Computed values

At the r2SCAN level, tetragonal Ge1 Ni1 Pd1(101) [P4/nmm] (terminated by Pd over Ni) shows a mean of the two principal surface stresses (tension positive) of -0.3 N/m.